Task: estimate the r2SCAN+rVV10 result for the reaction O-H* + Ru(tmm)(CO)3 → O-Ru(CO)3(tmm·H)* (Ru(tmm)(CO)3 = tricarbonyl(trimethylenemethane)ruthenium) at a full inhibitor layer of butanethiol (bound by BuSH + OH* → C4H9S* + H2O; 3.0 per nm²) on hydroxylated ($\bar{1}$11) surface of monoclinic ZrO$_{2}$, with 4.5 bridging OH groups per nm² (1.33 nm² periodic slab model) (remark: not checked against measurements; other bonds change too).
Answer: reaction energy (from the separated reactants to the adsorbed products) -0.06 eV